DFT results

We ran r2SCAN+rVV10 on a gain peak (mostly the antisymmetric C-H stretch of CH3 bonded to Si) in the infrared difference spectrum (after less before, reacting groups only, field normal to the surface, 20 cm-1 line width) of the step SiH3CH3(g) → SiH2CH3* + H* (at two bonded surface atoms (bare Ge and bare Ge)) on H/Si(110) (H-capped everywhere but the reacting site) (lateral cell size 1.3 nm²) (remark: not checked against measurements; the product may have lower forms) and found that its infrared intensity gained (per cell, as that of one line of the same height) is 2.4 km/mol.

We ran r2SCAN+rVV10 on a gain peak (mostly the O-H stretch of hydrogen-bonded OH bonded to Si; the lower in wavenumber of 2 such) in the infrared difference spectrum (after less before, reacting groups only, field normal to the surface, 20 cm-1 line width) of the step O-H* + O-Hf(OH)3* → (O)2Hf(OH)2* + H2O (earlier: HfCl4 binds at O-H and loses Cl as HCl, then H2O replaces the grafted group's Cl with OH, releasing HCl (three times)) on a-SiO₂ with 4.1 surface OH sites per nm² (lateral cell size 1.5 nm²) (remark: not checked against measurements; one small patch, and a learned potential made the glass; the product may have lower forms) and found that its infrared intensity gained (per cell, as that of one line of the same height) is 290 km/mol.